First-principles data

| compound | space group | case | method | remark | result |
|---|---|---|---|---|---|
| Rb2RuO4 | #62 | (101) slab, top layer a half-occupied layer of O, then a half-occupied layer of O and RuO2 | r²SCAN | - | energy of filled surface states above the top of the valence band 0.59 eV; lowest empty surface level below the bottom of the conduction band 0.13 eV; directionally averaged tensile surface stress -0.1 N/m |
| Dy4B4O11F2 | #15 | (20-1) slab, top layer BO (out of BOF), then F (out of BOF), O, O, O, B, DyO, Dy2O, DyO, B, O, O, O, BOF, BOF and O | r²SCAN | 4f levels left out | energy of filled surface states above the top of the valence band 0.71 eV; lowest empty surface level below the bottom of the conduction band 0.79 eV; directionally averaged tensile surface stress 0.8 N/m |
| Ba3ZrSn2O9 | #164 | (01-12) slab, top layer a half-occupied layer of O, then BaSnO, 2 O and BaZrO | r²SCAN | - | energy of filled surface states above the top of the valence band 0.49 eV; directionally averaged tensile surface stress 0.6 N/m |
| titanite-type CaGe2O5 | #15 | (100) slab, top layer O, then O and CaGe2O | r²SCAN | - | energy of filled surface states above the top of the valence band 0.31 eV; lowest empty surface level below the bottom of the conduction band 0.15 eV; directionally averaged tensile surface stress 2.4 N/m |